Calculated properties

compound & system & functional & remark & quadrupole coupling eQVzz/h of ⁹⁹Tc [MHz] \\
\hline
baddeleyite-type hafnium oxide & Tc substitutional on Hf, charge +1, spin 1, about C1 symmetry, nucleus: Tc with 7 O at 1.93 to 2.15 Å, part of the defect and with the most spin & PBEsol on HSE06 geometries & not checked against measurements & -25.9 \\